We ran r2SCAN meta-GGA on the Mössbauer hyperfine parameters of 193Ir in orthorhombic Bi2ScIrO8 (Cmmm, No. 65) and found that its isomer shift at Ir nuclei with respect to a metallic Ir absorber is -0.40 mm/s. When the Mössbauer hyperfine parameters of 193Ir in orthorhombic Sc3IrGe2 (Pnma, No. 62) is calculated with r2SCAN meta-GGA, the isomer shift at Ir nuclei with respect to a metallic Ir absorber is 1.26 mm/s. We ran r2SCAN meta-GGA on the 193Ir Mössbauer spectrum of YScIr (C2/m) and found that its isomer shift at Ir nuclei with respect to a metallic Ir absorber is 2.54 mm/s. We ran r2SCAN meta-GGA on the Mössbauer hyperfine parameters of 193Ir in tetragonal Y2CoIrB2N2 (P-4m2, No. 115) and found that its isomer shift at Ir nuclei with respect to a metallic Ir absorber is 1.38 mm/s. We ran r2SCAN meta-GGA on the Mössbauer hyperfine parameters of 193Ir in trigonal LaMgIr2Ge2 (P-3m1, No. 164) and found that its isomer shift at Ir nuclei with respect to a metallic Ir absorber is 0.64 mm/s. When the Mössbauer hyperfine parameters of 193Ir in hexagonal La3NiIr2Sn3 (P-62m, No. 189) is calculated with r2SCAN meta-GGA, the isomer shift at Ir nuclei with respect to a metallic Ir absorber is 1.04 mm/s. When the Mössbauer hyperfine parameters of 193Ir in hexagonal Ca2IrAl3 (P6_3/mmc, No. 194) is calculated with r2SCAN meta-GGA, the isomer shift at Ir nuclei with respect to a metallic Ir absorber is 0.39 mm/s. We ran r2SCAN meta-GGA on the 193Ir Mössbauer spectrum of LaIrGa (P63/mmc) and found that its isomer shift at Ir nuclei with respect to a metallic Ir absorber is 1.25 mm/s. We ran r2SCAN meta-GGA on the Mössbauer hyperfine parameters of 193Ir in orthorhombic Ba8IrAu3 (C222, No. 21) and found that its isomer shift at Ir nuclei with respect to a metallic Ir absorber is 3.11 mm/s. We ran r2SCAN meta-GGA on the Mössbauer hyperfine parameters of 193Ir in cubic NaSrIrH6 (F-43m, No. 216) and found that its isomer shift at Ir nuclei with respect to a metallic Ir absorber is 0.42 mm/s and its Ir quadrupole splitting is 0.00 mm/s. We ran r2SCAN meta-GGA on the Mössbauer hyperfine parameters of 193Ir in orthorhombic ScRhIr2B2 (Cmmm, No. 65) and found that its isomer shift at Ir nuclei with respect to a metallic Ir absorber is -0.07 mm/s. We ran r2SCAN meta-GGA on the Mössbauer hyperfine parameters of 193Ir in trigonal AgPtIrO6 (P-31c, No. 163) and found that its isomer shift at Ir nuclei with respect to a metallic Ir absorber is 0.58 mm/s. We ran r2SCAN meta-GGA on the 193Ir Mössbauer spectrum of CoNiIr2 (C2/m) and found that its isomer shift at Ir nuclei with respect to a metallic Ir absorber is 0.68 mm/s. When the Mössbauer hyperfine parameters of 193Ir in tetragonal Rh2IrPt9 (P4/mmm, No. 123) is calculated with r2SCAN meta-GGA, the isomer shift at Ir nuclei with respect to a metallic Ir absorber is -0.71 mm/s. When the Mössbauer hyperfine parameters of 193Ir in trigonal ScTiIrO6 (P-31c, No. 163) is calculated with r2SCAN meta-GGA, the isomer shift at Ir nuclei with respect to a metallic Ir absorber is -0.26 mm/s. When the Mössbauer hyperfine parameters of 193Ir in triclinic IrNb4Se10 (P-1, No. 2) is calculated with r²SCAN+rVV10, the isomer shift at Ir nuclei with respect to a metallic Ir absorber is -1.15 mm/s. We ran r²SCAN+rVV10 on the Mössbauer hyperfine parameters of 193Ir in rhombohedral La8Ir3PtTe4 (R-3m, No. 166) and found that its isomer shift at Ir nuclei with respect to a metallic Ir absorber is 3.67 mm/s. When the Mössbauer hyperfine parameters of 193Ir in tetragonal Na4IrO4 (I4/m, No. 87) is calculated with r2SCAN meta-GGA, the isomer shift at Ir nuclei with respect to a metallic Ir absorber is 1.80 mm/s. We ran r2SCAN meta-GGA on the Mössbauer hyperfine parameters of 193Ir in tetragonal Zr5Mn4Ir (P4/mmm, No. 123) and found that its isomer shift at Ir nuclei with respect to a metallic Ir absorber is 1.39 mm/s. We ran r2SCAN meta-GGA on the 193Ir Mössbauer spectrum of Ca2La3Ir2 (C2/m) and found that its isomer shift at Ir nuclei with respect to a metallic Ir absorber is 2.81 mm/s. When the Mössbauer hyperfine parameters of 193Ir in triclinic CsAg2IrCl8 (P-1, No. 2) is calculated with r²SCAN+rVV10, the isomer shift at Ir nuclei with respect to a metallic Ir absorber is -1.27 mm/s. When the 193Ir Mössbauer spectrum of YMnIrGe2 (I-4m2) is calculated with r2SCAN meta-GGA, the isomer shift at Ir nuclei with respect to a metallic Ir absorber is -0.42 mm/s. We ran r2SCAN meta-GGA on the Mössbauer hyperfine parameters of 193Ir in hexagonal Y2IrSi3 (P6_3/mmc, No. 194) and found that its isomer shift at Ir nuclei with respect to a metallic Ir absorber is 0.50 mm/s. When the Mössbauer hyperfine parameters of 193Ir in tetragonal IrCuZn2 (I4/mmm, No. 139) is calculated with r2SCAN meta-GGA, the isomer shift at Ir nuclei with respect to a metallic Ir absorber is -0.41 mm/s.